Computed values

Task: estimate the r2SCAN meta-GGA result for In₂Mo₅O₁₀ [No. 2].
Answer: rigidity modulus 74 GPa and elastic modulus 194 GPa

Task: estimate the r2SCAN+U result for Cu₁₃O₇ [No. 2].
Answer: rigidity modulus 5 GPa and elastic modulus 14 GPa

Task: estimate the r2SCAN meta-GGA result for CaRhO₃ [No. 87].
Answer: rigidity modulus 81 GPa and elastic modulus 207 GPa

Task: estimate the r2SCAN meta-GGA result for CrB-type NiB.
Answer: rigidity modulus 121 GPa and elastic modulus 317 GPa

Q: What does r2SCAN meta-GGA give for Ti₅O₇ [No. 12]?
A: The rigidity modulus is 112 GPa and the elastic modulus is 285 GPa.

Task: estimate the r2SCAN+U result for CuNiO₂ [No. 141].
Answer: rigidity modulus 84 GPa and elastic modulus 218 GPa

Q: What does r2SCAN meta-GGA give for LuSiO₃ [No. 92]?
A: The rigidity modulus is 79 GPa and the elastic modulus is 204 GPa.

Q: What does r2SCAN meta-GGA give for NiIrSi₄ [No. 41]?
A: The rigidity modulus is 93 GPa and the elastic modulus is 240 GPa.